Ti(OiPr)4 adsorbed on bare Pt(111), coverage 0.60 per nm², intact; vdW-DF2 (remark: the same calculation in r2SCAN+rVV10 missed its lab check); adsorption energy (negative if bound): -1.12 eV
amorphous SiO₂ surface with 1.4 free OH/nm², etch step (*O)3Si(OH) + HCl(g) → (*O)2SiCl(OH) + *OH (HCl breaking the Si-O back bond), at the Si atom initially coordinated to four O atoms at 1.62, 1.63, 1.65 and 1.66 Å, breaking the 1.66 Å bond, 1.45 nm² supercell; RPBE//r2SCAN+rVV10 (remark: not checked against measurements; one patch of a glass that a learned potential made; one site of one small amorphous model; the surface is metastable, as it has a lower form); adsorption energy before reaction (negative if bound): -0.05 eV; reaction energy (from the separated reactants to the product): -0.55 eV
zinc-blende GaAs, (N_As + Sn_Ga) complex, charge 0, spin 1/2, about C3v symmetry, nucleus: Ga with 1 N at 2.03 Å and 3 As at 2.47 to 2.52 Å, 2.03 Å from the atom with the most spin, mean of 3 alike; HSE06; net spin on the atom (in its Voronoi cell): 0.018 electrons; net s spin on the atom (in its PAW sphere): 0.002 electrons; net p spin on the atom (in its PAW sphere): 0.007 electrons; net d spin on the atom (in its PAW sphere): 0.001 electrons
reaction Ir(EtCp)(cod)* + O* → Ir(cyclo[CCH2CH2CHCHCH2CH2CH])(EtCp)* + OH* on Ir(111) precovered with 5.0 O per nm², 1.61 nm² cell, cod: 1,5-cyclooctadiene; harmonic transition-state theory on r2SCAN+rVV10//rev-vdW-DF2 (remark: the same calculation in rev-vdW-DF2 missed its lab check on clean surfaces' barriers; a lower path, on which other bonds change too, may exist; only an estimate, as no saddle converged; may be too fast, as any rise to the separated fragments isn't counted); log10 of the forward rate constant in s⁻¹ (200 °C, per site at unit coverages): 4.9; log10 of the forward rate constant in s⁻¹ (300 °C, per site at unit coverages): 6.2; log10 of the forward rate constant in s⁻¹ (400 °C, per site at unit coverages): 7.2
monoclinic HfO₂, (Sr_Hf + Hᵢ) complex, charge 0, spin 1/2, about C1 symmetry, nucleus: H with 1 O at 0.97 Å, 1 Hf at 2.36 Å and 1 Sr at 2.75 Å, part of the defect, 3.88 Å from the atom with the most spin; HSE06 (remark: this charge is never the stable one); isotropic ¹H hyperfine coupling a: -0.01 MHz; axial ¹H hyperfine coupling b (A∥ = a + 2b): 0.99 MHz; net spin on the atom (in its Voronoi cell): 0.000 electrons
monoclinic (P21/c) Hf0.5Zr0.5O2 with Y on 6.25% of the cation sites and W on 3.12% of the cation sites, stress-free, one quasi-random Zr15Hf14Y2WO64 cell; r2SCAN+rVV10; effective coordination number of W: 6.2; mean bond length of W: 1.966 Å; effective coordination number of O: 3.4; mean bond length of O: 2.132 Å
diamond(100)-(2×1), with one H on each dimer atom, etch step (*C)2(*CH)CH + HCl(g) → (*C)2(*CH)CCl + H2(g) (HCl replacing H), 1.01 nm² cell; HSE06-D3(BJ)//r2SCAN+rVV10 (remark: its k-points omit Γ, so the gap may be too wide); calculated gap of the thin slab with its surface states (before the step): 4.62 eV; highest occupied level of the slab (before the step, relative to vacuum): -5.11 eV; lowest unoccupied level of the slab (before the step, relative to vacuum): -0.49 eV; calculated gap of the thin slab with its surface states (at the transition state): 1.58 eV; calculated gap of the thin slab with its surface states (after the step, with any gaseous product gone): 4.62 eV; highest occupied level of the slab (after the step, with any gaseous product gone, relative to vacuum): -5.54 eV
a-Ga-Zn-O (Ga:Zn = 5:1) containing an O_i defect, per-site values, averaged; HSE06 (relaxed in HSE06) (remark: a learned potential made the glass; not checked against measurements, and a related check on crystals missed); transition level below conduction band (0/-1): 1.34 eV; transition level below conduction band (-1/-2): 2.09 eV; transition level above valence band (0/-2): 1.74 eV; transition level above valence band (0/-1): 2.10 eV; transition level above valence band (-1/-2): 1.35 eV
the reactant complex of the gas-phase protolysis Hf(CH3O)Cl3 + CH3OH → Hf(CH3O)2Cl2 + HCl, singlet; PBE0-D3(BJ)//ωB97X-D3(BJ) (remark: not checked against measurements); enthalpy at 298 K relative to the separated reactants: -75.7 kJ/mol
Fe_6 cluster on the clean W-terminated WC(0001) surface, putative global minimum, unreacted with the surface; r2SCAN+rVV10 (remark: this method missed its lab check; a larger cell may hold a lower, longer shape); binding energy per atom against isolated adatoms (positive if bound): 0.24 eV; energy to detach one atom as an isolated adatom: 0.41 eV; energy per atom relative to the bulk metal: 0.33 eV; binding energy per atom against free atoms (positive if bound): 4.55 eV; energy to split into adsorbed clusters of 4 and 2 atoms: 0.61 eV; energy to split into adsorbed clusters of 3 and 3 atoms: 0.46 eV
monoclinic ZrO₂, (La_Zr + La_Zr) complex, charge -1, spin 1/2, about C1 symmetry, nucleus: La with 7 O at 2.25 to 2.44 Å, part of the defect, 4.38 Å from the atom with the most spin; r2SCAN on HSE06 geometries (remark: this charge is never the stable one); net spin on the atom (in its Voronoi cell): 0.002 electrons
amorphous In-Ga-Zn-O (In:Ga:Zn = 2:1:3), O atom (bonded to 1 Ga and 3 Zn; 2.15 Å from the defect) at an O vacancy (charge +2; the missing O was bonded to 2 Ga and 1 Zn; nearest metals Ga at 1.4 Å, Zn at 2.2 Å, Ga at 2.5 Å, Zn at 2.7 Å and Zn at 2.8 Å); LAK on r2SCAN geometries (remark: such values missed their lab check; a learned potential made the glass; includes a lasting rearrangement of the glass); quadrupole coupling C_Q of ¹⁷O: 2.81 MHz